## W2MoTe4Se2 (space group P-6m2)
r2SCAN+rVV10 results
number of electrons in occupied 5d states per W atom: 5.2
occupied W 5d band center relative to the valence band maximum: -2.45 eV
number of electrons in occupied 4d states per Mo atom: 5.2
occupied Mo 4d band center relative to the valence band maximum: -3.25 eV
number of electrons in occupied 5s states per Te atom: 1.8
occupied Te 5s band center relative to the valence band maximum: -11.40 eV